Simulation summary

Crystal  System  Theory  Quadrupole coupling constant C$_Q$(²⁷Al) [MHz]  Atomic spin population (Voronoi partitioning) [electrons]
sapphire (aluminum(III) oxide)  N$_\text{O}$-V$_\text{O}$, charge 0, spin 1/2, about C1 symmetry, nucleus: Al with 5 O at 1.84 to 1.94 Å, 3.39 Å from the atom with the most spin  PBEsol on HSE06 geometries  6.90  0.219